DFT results

Crystal & Symmetry & Functional & Result \\
\hline
orthorhombic Sr3Si4 & Immm & DFT-r2SCAN & shear modulus 37.1 GPa; Young's modulus 90.1 GPa; Poisson ratio 0.22; density 3.49 g/cm³; hydrostatic bulk modulus 52.6 GPa; universal anisotropy index 0.12 \\
Sr2(CN2)BrCl & Cm & DFT-r2SCAN & mean electron effective mass 0.47 m_e \\
monoclinic Na2UPu2Se6 & C2/m & r2SCAN+rVV10 & net magnetic moment 1.09 μB/atom \\
tetragonal LaCeO2Br2 & P4mm & r2SCAN+rVV10 & mean Bader basin volume (La) 19.2 Å³; mean Bader basin volume (Ce) 18.7 Å³; mean Bader basin volume (O) 12.8 Å³; mean Bader basin volume (Br) 31.1 Å³ \\
tetragonal GeSiS4 & I-4 & r2SCAN shifted to the HSE06 gap & refractive index at 589 nm (across c) 2.42; refractive index at 589 nm (along c) 2.35 \\
orthorhombic LaPtAgAl5 & Imm2 & DFT-r2SCAN & permittivity at 633 nm (ε1) 3.0; permittivity at 633 nm (ε2) 29 \\
orthorhombic RbTlMoS4 & Cmcm & r2SCAN+rVV10 & mean electron effective mass 0.52 m_e \\
C11H16Ag4I4N4 & P2/c & r2SCAN+rVV10 & hole mass (along b) 0.58 m_e \\